At the DFT-HSE06 level, SnGe2SeTe2 (P3m1) shows a calculated band-gap energy of 0.5 eV.
According to GW (G0W0@PBE), InGa5P3SbAs2 (Pm) has a calculated band-gap energy of 1.0 eV.
According to DFT-PBE, the (11-20) surface of Li2TaNbO6 (R-3) (7.8 Å film) has a calculated band-gap energy of 2.7 eV.
At the DFT (LDA) level, the (10-10) surface of TaMoN2 (P-3m1) (4.9 Å film) shows a calculated band-gap energy of 0.0 eV.